Computed values

Q: What does PBE0 give for Tl4CdP4S [R3m, rhombohedral] (in the unit cell of CdIn4P4S)?
A: The computed bandgap energy is 0.7 eV.